Calculated properties

Q: What does r2SCAN give for the symmetric Σ17 (530)[001] tilt boundary in bcc Mo with O atoms at the interface (areal solute density 1.15 atoms/nm²) (remark: this method missed its lab check)?
A: The E_seg at the most stable site (reference: most stable site in bulk Mo, negative = bound) is -2.30 eV.